Calculated properties

[PBEsol] orthorhombic CsCuCl3 [No. 20], -0.5% biaxial strain in the (001) plane: directionally averaged hole effective mass (harmonic mean) = 2.044 m0, strain energy E_s = 0.265 meV atom⁻¹, average in-plane stress (tensile positive) = -0.190 GPa